First-principles data

Crystal	Symmetry	System	Theory	Remark	Result
CaLaPbSn5	#25	3 + 3 superlattice	GGA-PBEsol	-	formation enthalpy -0.5 eV/atom
ordered Sc0.5Al0.5N	#12	-	GGA-PBE	-	calculated band-gap energy 0.8 eV
ordered Mg0.5Zn0.5Se	#26	1 + 1 superlattice	r²SCAN	doubtful: it includes the strain energy of another functional's geometry	formation enthalpy -1.1 eV/atom
MoTe2	-	2D sheet, two layers, parallel, Te over Te	rev-vdW-DF2	-	CBM depth below vacuum 4.0 eV
InS	-	2D sheet	PBE+D3(BJ)	-	cell parameter a 3.871 Å; average distance from each atom to its closest neighbor 2.535 Å; thickness between the outermost atoms 5.192 Å
RbLiS	P4/nmm	-	r²SCAN	-	electron effective mass 0.35 m₀
YFeCuNi3	#187	-	LDA (VWN)	-	density of states N(E) averaged over approximately E_F ± 0.4 eV 0.902 states/eV per atom; electron spin polarization in an energy window around E_F -37.46 %; maximum atom-resolved spin moment 2.260 μ_B
Fe2Co2NiPt	#99	1 + 1 superlattice	GGA-PBEsol	-	magnetic moment per atom 1.6 μB per atom
Cu2ScGaO4	#164	1 + 1 superlattice	SevenNet-l3i5 (machine-learned potential)	-	formation enthalpy -1.8 eV/atom
LiMgBi	#129	-	PET-OMat-S (machine-learned potential)	-	mean atomic volume 23 Å³ per atom
GeSe2	-	2D sheet	PET-MAD-S 1.6 (machine-learned potential)	doubtful: it includes the strain energy of another functional's geometry	formation enthalpy -0.1 eV/atom
ZrNbC2	#123	-	GGA-PBE	-	formation enthalpy -0.8 eV/atom